Calculated properties

AgNi7 (Fm-3m), constrained to the Pd7Ag lattice / PBEsol+DMFT / max. long-lived d moment (PM state) 0.678 μB / largest instantaneous d-shell magnetic moment 1.051 μB / quasiparticle mass enhancement factor m*/mb 5.764
ordered Ta2.5Nb0.5Rh (P-4m2) / PBEsol+DMFT / max. long-lived d moment (PM state) 0.058 μB / largest instantaneous d-shell magnetic moment 1.720 μB / quasiparticle mass enhancement factor m*/mb 1.043
Cu2STe (P-4m2) / PBEsol+DMFT / max. long-lived d moment (PM state) 0.013 μB / largest instantaneous d-shell magnetic moment 0.424 μB / quasiparticle mass enhancement factor m*/mb 1.010
NbSi (Pnma) / PBEsol+DMFT / max. long-lived d moment (PM state) 0.095 μB / largest instantaneous d-shell magnetic moment 1.724 μB / quasiparticle mass enhancement factor m*/mb 1.096
V6CN2 (P-31m) / PBEsol+DMFT / max. long-lived d moment (PM state) 0.126 μB / largest instantaneous d-shell magnetic moment 1.803 μB / quasiparticle mass enhancement factor m*/mb 1.275
MnAu4 (C2/m) / PBEsol+DMFT (remark: not the ground state) / max. long-lived d moment (PM state) 3.887 μB / largest instantaneous d-shell magnetic moment 3.974 μB
Nb2MgCaB8 (Immm) / PBEsol+DMFT / max. long-lived d moment (PM state) 0.063 μB / largest instantaneous d-shell magnetic moment 1.668 μB / quasiparticle mass enhancement factor m*/mb 1.036
Ge2MnSe4 (R-3m), at 1 GPa / PBEsol+DMFT / max. long-lived d moment (PM state) 3.855 μB / largest instantaneous d-shell magnetic moment 3.988 μB
VTaC2 (Pmmn) / PBEsol+DMFT / max. long-lived d moment (PM state) 0.191 μB / largest instantaneous d-shell magnetic moment 1.766 μB / quasiparticle mass enhancement factor m*/mb 1.178
Ir2Ni (P-3m1) / PBEsol+DMFT / max. long-lived d moment (PM state) 0.164 μB / largest instantaneous d-shell magnetic moment 1.051 μB / quasiparticle mass enhancement factor m*/mb 1.287
Ba2V3O9 (P21), +2.25% uniaxial strain along [001], other dimensions held / PBEsol+DMFT / max. long-lived d moment (PM state) 0.990 μB / largest instantaneous d-shell magnetic moment 1.576 μB
LaCoP (I41md), on the lattice of LaRhP / PBEsol+DMFT / max. long-lived d moment (PM state) 0.574 μB / largest instantaneous d-shell magnetic moment 1.521 μB / quasiparticle mass enhancement factor m*/mb 1.757
PtRhMo2 (P4/mmm) / PBEsol+DMFT / max. long-lived d moment (PM state) 0.121 μB / largest instantaneous d-shell magnetic moment 1.773 μB / quasiparticle mass enhancement factor m*/mb 1.129
CoI3 (R-3), external pressure of 3 GPa / PBEsol+DMFT / max. long-lived d moment (PM state) 0.000 μB / largest instantaneous d-shell magnetic moment 1.290 μB
MoWTi2S2Se6 (Pmm2), +1% (010) biaxial strain / PBEsol+DMFT / max. long-lived d moment (PM state) 0.247 μB / largest instantaneous d-shell magnetic moment 1.771 μB / quasiparticle mass enhancement factor m*/mb 1.095
Al2AuPdTa2 (C2/m) / PBEsol+DMFT / max. long-lived d moment (PM state) 0.038 μB / largest instantaneous d-shell magnetic moment 0.781 μB / quasiparticle mass enhancement factor m*/mb 1.009
CoTa2 (I4/mcm) / PBEsol+DMFT / max. long-lived d moment (PM state) 0.040 μB / largest instantaneous d-shell magnetic moment 1.434 μB / quasiparticle mass enhancement factor m*/mb 1.076
NbTaHf (I4mm) / PBEsol+DMFT / max. long-lived d moment (PM state) 0.122 μB / largest instantaneous d-shell magnetic moment 1.738 μB / quasiparticle mass enhancement factor m*/mb 1.042
TaRuCu4 (F-43m) / PBEsol+DMFT / max. long-lived d moment (PM state) 0.107 μB / largest instantaneous d-shell magnetic moment 1.493 μB / quasiparticle mass enhancement factor m*/mb 1.042
Ga4Co3Mn (P4/mmm), uniaxially strained by +3% along [001] / PBEsol+DMFT / max. long-lived d moment (PM state) 2.726 μB / largest instantaneous d-shell magnetic moment 3.100 μB
RhTa (P21/m) / PBEsol+DMFT / max. long-lived d moment (PM state) 0.048 μB / largest instantaneous d-shell magnetic moment 1.257 μB / quasiparticle mass enhancement factor m*/mb 1.037
ZrCrCN (R3m) / PBEsol+DMFT (remark: not the ground state) / max. long-lived d moment (PM state) 2.601 μB / largest instantaneous d-shell magnetic moment 2.957 μB
zinc-blende CoN / PBEsol+DMFT / max. long-lived d moment (PM state) 0.279 μB / largest instantaneous d-shell magnetic moment 1.640 μB / quasiparticle mass enhancement factor m*/mb 1.450
CrY2N3 (C2/m) / PBEsol+DMFT / max. long-lived d moment (PM state) 2.966 μB / largest instantaneous d-shell magnetic moment 3.178 μB